Computed values

CGe$_{4}$Si$_{7}$ (P3m1), -0.75% equibiaxial strain in (0001) by PET-MAD-S 1.6 (machine-learned potential) => volume 19.1 Å³/atom
BaGe$_{2}$Rh$_{2}$ (I4/mmm) by PBEsol => volume 20.4 Å³/atom
Al$_{8}$Ti (I4/mmm) by optB86b-vdW => volume 16.3 Å³/atom
Ba2HfFeO6 (Fm-3m) by PBEsol => volume 12.6 Å³/atom
Kr (P6$_{3}$/mmc) by HSE06+D3 (remark: doubtful: two programs disagree under rVV10) => volume 57.6 Å³/atom
Zr2S (P63/mmc), at 5 GPa by r2SCAN => volume 19.7 Å³/atom
In4Al3N4Sb3 (R3m) by r2SCAN => volume 20.3 Å³/atom
CoNi$_{2}$Ru (Imm2), uniaxial strain ε = -1.5% along [001] by PET-OMat-S (machine-learned potential) => volume 11.6 Å³/atom